First-principles data

[LDA] Si₂Se, S atom occupying a Se lattice site (S_Se) in a sheet, 1 of 16 replaced: vacuum work function = 4.63 eV
[PBEsol] CrW (Imma), (001) face, 12.8 Å slab: vacuum work function = 4.92 eV
[LDA] Ga₂Y₂Se (R-3m), (11-20) face, 4.1 Å slab: vacuum work function = 3.88 eV
[PBEsol] Rh₂Ti, (010) thin film, approx. thickness 8 Å, Ir instead of the outermost Rh: vacuum work function = 4.75 eV
[r2SCAN+rVV10] Ag₈AuPt₂ (C2/m), (100) face, 21.0 Å slab: vacuum work function = 4.95 eV
[BLYP] Ag₃Co₄Ir (P3m1), (11-20) face, 4.0 Å slab: vacuum work function = 3.87 eV
[PBEsol] MgRh4Zn3 (R-3m), (11-20) surface, 4.2 Å film: vacuum work function = 4.50 eV
[LDA] SnTi₂ (I4/mmm), (001) face, 13.5 Å slab: vacuum work function = 3.83 eV
[r2SCAN] Co₅BSi₂ (I4/mcm), (101) face, 3.8 Å slab: vacuum work function = 4.63 eV
[HSE06] Ni4Cu3Al (I4/mmm), (100) surface, 9.0 Å film: vacuum work function = 4.68 eV
[PBEsol] Co (P6/mmm), (0001) face, 10.4 Å slab: vacuum work function = 4.27 eV [observed: Co (P63/mmc): work function = 5.2 eV (single crystal, (0001) face, angle-resolved photoemission)]
[PBEsol] Cu₃Ag (P4/mmm), (110) face, 9.5 Å slab (remark: doubtful): vacuum work function = 4.58 eV